formula & symmetry & case & theory & remark & result \\
\hline
tetragonal Nb₅Ta₄Co & #123 & - & PET-OMat-S (machine-learned potential) & - & atomic volume 17.5 Å^3/atom \\
PuPt & Pm-3m & - & GGA-PBEsol & - & atomic volume 20.6 Å^3/atom \\
tetragonal Zr₈Ru₃Zn & #123 & - & GGA-PBEsol & - & E_f -0.35 eV per atom \\
tetragonal AgPtAu₆ & #139 & - & MACE-MPA-0 (machine-learned potential) & - & c44 39.56 GPa; Voigt-Reuss-Hill Poisson ratio ν_VRH 0.410; polycrystalline longitudinal elastic wave velocity vl 3.159 km s⁻¹; polycrystalline transverse sound velocity 1.234 km s⁻¹; θD^el 159.8 K \\
tetragonal PrIrSi & #129 & - & GGA-PBEsol & - & atomic volume 19.2 Å^3/atom \\
tetragonal Li₂BaGeO₄ & #121 & - & MACE-MPA-0 (machine-learned potential) & - & c44 31.33 GPa; Voigt-Reuss-Hill Poisson ratio ν_VRH 0.299; polycrystalline longitudinal elastic wave velocity vl 5.327 km s⁻¹; polycrystalline transverse sound velocity 2.850 km s⁻¹; θD^el 398.1 K \\
triclinic AuFeClBr₃ & #1 & - & GGA-PBEsol & - & magnetization M 0.00 Bohr magnetons per atom \\
orthorhombic Nb₂Mo₅Co & #47 & - & GGA-PBEsol & - & bulk modulus 246 GPa \\
tetragonal CrCo₇ & #123 & - & r²SCAN & doubtful & E_f 0.12 eV per atom \\
trigonal Ta₂TiSiC₄ & #156 & biaxial ε∥ = -1%, (101̄0) plane & MACE-MPA-0 (machine-learned potential) & - & atomic volume 12.7 Å^3/atom \\
Fe4Rh5Zn & P4/mmm & - & MACE-MPA-0 (machine-learned potential) & - & Voigt–Reuss–Hill shear modulus 65.05 GPa; Hill Young's modulus EH 175.2 GPa; c11 238.7 GPa; c12 164.6 GPa; c13 172.2 GPa; c33 220.6 GPa \\
Cu2CdSnSeTe3 & Cm & - & r²SCAN & - & atomic volume 28.8 Å^3/atom \\
rhombohedral InGaS₃ & #160 & - & PET-OMAD-S+D3(BJ) (machine-learned potential) & - & E_f -0.68 eV per atom \\
triclinic ordered Ca₀.₅Ba₀.₅PTe₁.₅Se₁.₅ & #1 & - & rev-vdW-DF2 & - & CBM effective mass 0.51 m_e \\
rhombohedral In₂Al₅Sb₆As & #160 & - & r2SCAN-L & - & atomic volume 30.0 Å^3/atom \\
SbAlPAs & Cm & - & MACE-MPA-0 (machine-learned potential) & - & Voigt–Reuss–Hill shear modulus 10.68 GPa; Hill Young's modulus EH 29.30 GPa; Voigt-Reuss-Hill Poisson ratio ν_VRH 0.371; polycrystalline longitudinal elastic wave velocity vl 3.478 km s⁻¹; polycrystalline transverse sound velocity 1.574 km s⁻¹; θD^el 181.9 K \\